DFT results

According to DFT (r2SCAN), MoPdAu (space group I4mm) has a CIE L* of 80, a CIELAB red-green coordinate a* of 8, a b* (CIELAB color) of 1 and a CIELAB chroma C* of 8.